r²SCAN+D3(BJ) predicts that As substituting for Se (site 5 of 8) in Ga3AlSe4 [P3m1] (1 in 24) (remark: doubtful) has a net spin magnetic moment per cell of 0.125 μ_B and a maximum site-projected spin moment of 0.035 μ_B.
AM05 gives hexagonal Hf2CBi(11-20) [P6_3/mmc] (6.8 Å thick) (remark: doubtful: it includes the strain energy of another functional's geometry) a γ_surf of 1.9 J m⁻².
LDA predicts that Bi substituting for Se (3-fold site) in orthorhombic KCuZrSe3 [Cmcm] (substituted fraction x = 1/18) (remark: doubtful: it includes the strain energy of another functional's geometry) has an energy of substitution of 2.6 eV.
PBEsol gives Mn substituting for Ir in hexagonal IrCo6 [P-6m2] (16.7% Mn doping) (remark: doubtful: differences from other cells or methods may come from unequal k-meshes, smearings or other settings) a net spin magnetic moment per cell of 54.37 μ_B.
r2SCAN predicts that orthorhombic RbAgO2(100) [Cmcm] (7.0 Å thick) has an electron affinity χ of 3.4 eV.
revTPSS gives orthorhombic WPt2Si3 [Pmc2_1] an electronic DOS in a window of about ±0.4 eV centered on the Fermi energy of 0.213 states/eV per atom.
BLYP gives Ca2CoNiO2 [I-42m] an electronic DOS in a window of about ±0.4 eV centered on the Fermi energy of 0.460 states/eV per atom, a degree of spin polarisation around EF of -83.60 % and a maximum site-projected spin moment of 0.920 μ_B.
PBEsol predicts that rhombohedral Hg2SiGeO6 [R-3] has an electron effective mass m* of 0.16 m₀.
HSE06 gives a (11-20) film of Ca2LaAg2Ge2 (~11 Å thick, indexed on the ordered crystal's axes, outermost Ag replaced by Au) a theoretical Eg of 0.0 eV.
PET-OMat-S (machine-learned potential) predicts that tetragonal Ag7Al [I4/mmm] has a formation energy from the elements of 0.0 eV/atom.
r2SCAN gives trigonal Ba9BiAs2O3 [P-3m1] an electronic DOS in a window of about ±0.4 eV centered on the Fermi energy of 0.507 states/eV per atom.
r2SCAN predicts that Ca substituting for Sr in rhombohedral SrMgPdZn [R3m] (substituted fraction x = 1/13) has an energy of substitution of 0.1 eV.
r2SCAN predicts that tetragonal BeCN2(100) [I-4m2] (8.9 Å thick) has a γ_surf of 0.5 J m⁻².
r2SCAN predicts that the (100) surface of ErFe2B2 [I4/mmm] (7.1 Å film) has a total magnetic moment per atom of 1.2 μ_B/atom.
r2SCAN predicts that tetragonal K2NiCl4(001) [I4/mmm] (15.0 Å thick) has an electron affinity χ of 4.4 eV.
r²SCAN+SOC gives a neutral S self-interstitial in trigonal Pb6S2Se3Te [P-3m1] (36-atom simulation cell, with respect to the elemental phases) (remark: doubtful: it includes the strain energy of another functional's geometry) a formation energy of 1.3 eV.
B3PW91 gives Sr substituting for Ca (8-fold site) in orthorhombic Ca3C3Cl2 [Cmcm] (substituted fraction x = 1/12) a theoretical maximum bandgap in the neighbourhood of the Fermi energy of 2.434 eV and a theoretical energy of the lowest unoccupied state relative to the highest occupied state of 2.434 eV.
PBEsol gives a neutral Zr-on-Pd antisite in ZrPdSb [Pnma] (24-atom cell, from the pure elements) a formation energy of 1.3 eV.
r2SCAN predicts that tetragonal Sc4CoCu3 [P4/mmm] (remark: without LO-TO splitting) has a highest Γ-point phonon frequency of 276 cm⁻¹.
r²SCAN+D3(BJ)-ATM predicts that monoclinic ScIn4N5(010) [Cm] (7.0 Å thick) has a γ_surf of 1.7 J m⁻².
rVV10 predicts that triclinic GeBiTe3 [P-1] has a cell parameter a of 4.336 angstrom, a b-axis lattice constant of 7.342 angstrom and a lattice parameter c of 10.44 angstrom.
LDA predicts that hexagonal ScAgSn(10-10) [P6_3mc] (15.8 Å thick) has a theoretical Eg of 0.0 eV.
PBEsol gives orthorhombic HfSiC2(010) [Pmc2_1] (12.4 Å thick) an electron affinity χ of 3.5 eV.
HISS predicts that the (110) surface of Hf4ZrC2N3 [I4mm] (9.1 Å film) (remark: doubtful: it includes the strain energy of another functional's geometry) has a γ_surf of 1.6 J m⁻².